Computed values

crystal  case  method  remark  result
vacuum-separated HfO2 (110) slab containing 6 cation planes and constructed from the tetragonal structure (space group P42/nmc)  Miller indices referred to a 3.6 × 3.6 × 5.2 Å cell, 1 HF adsorbed per 26 Å² surface cell on each side  r²SCAN+rVV10  not checked against measurements; it may have no barrier to the lower form; only metastable  change from the bulk in the spacing between cation layers 1 and 2 (counted from the surface, mean of both faces) 2.7 %; change from the bulk in the spacing between cation layers 2 and 3 (counted from the surface, mean of both faces) -0.2 %; change from the bulk in the spacing between cation layers 3 and 4 (counted from the surface, mean of both faces) 0.4 %
freestanding (110)-oriented nonpolar Pbcn ZrO2 thin film with a thickness of 4 cation layers  indices based on a 5.0 × 5.6 × 5.2 Å unit cell, bare surfaces  r²SCAN+rVV10  this method missed its lab check; the Pbcn crystal isn't quite a minimum; it may have no barrier to the lower form; only metastable  change from the bulk in the spacing between cation layers 1 and 2 (counted from the surface, mean of both faces) -2.7 %; change from the bulk in the spacing between cation layers 2 and 3 (counted from the surface, mean of both faces) -3.1 %